BiCs₃O₃ (P2₁3) by the Bethe-Salpeter equation (on r2SCAN's bands, from G0W0's gap) -> calculated photon energy of the first bright exciton (counted from G0W0's gap) 3.94 eV
Sn₃Sr₁₄As₁₂ (R3) by the Bethe-Salpeter equation (on r2SCAN's bands, from G0W0's gap) -> calculated photon energy of the first bright exciton (counted from G0W0's gap) 1.65 eV
orthorhombic perovskite praseodymium gallate by the Bethe-Salpeter equation (on r2SCAN's bands, from G0W0's gap) (remark: 4f levels left out) -> calculated photon energy of the first bright exciton (counted from G0W0's gap) 5.95 eV
AlNdSrO₄ (I4mm) by the Bethe-Salpeter equation (on r2SCAN's bands, from G0W0's gap) (remark: 4f levels left out) -> calculated photon energy of the first bright exciton (counted from G0W0's gap) 5.53 eV
Ga₂Ca₃O₆ (R3̄m), gap: G0W0 by the Bethe-Salpeter equation (on r2SCAN's bands, from G0W0's gap) -> calculated photon energy of the first bright exciton (counted from G0W0's gap) 4.61 eV
hexagonal BTO by the Bethe-Salpeter equation (on r2SCAN's bands, from G0W0's gap) -> calculated photon energy of the first bright exciton (counted from G0W0's gap) 3.54 eV
Ti₂NdLiO₆ (Pmc2₁) by the Bethe-Salpeter equation (on r2SCAN's bands, from G0W0's gap) (remark: 4f levels left out) -> calculated photon energy of the first bright exciton (counted from G0W0's gap) 4.50 eV
NdNaBr₄ (P2/c) by the Bethe-Salpeter equation (on r2SCAN's bands, from G0W0's gap) (remark: 4f levels left out) -> calculated photon energy of the first bright exciton (counted from G0W0's gap) 5.76 eV
geikielite (MgTiO3) (R-3) by the Bethe-Salpeter equation (on r2SCAN's bands, from G0W0's gap) -> calculated photon energy of the first bright exciton (counted from G0W0's gap) 4.89 eV
GaScZnO₄ (R3m) by the Bethe-Salpeter equation (on r2SCAN's bands, from G0W0's gap) -> calculated photon energy of the first bright exciton (counted from G0W0's gap) 4.47 eV
TiHf₂O₆ (Pbcn), gap: G0W0 by the Bethe-Salpeter equation (on r2SCAN's bands, from G0W0's gap) -> calculated photon energy of the first bright exciton (counted from G0W0's gap) 4.71 eV
β-potassium silanide by the Bethe-Salpeter equation (on r2SCAN's bands, from G0W0's gap) -> calculated photon energy of the first bright exciton (counted from G0W0's gap) 3.65 eV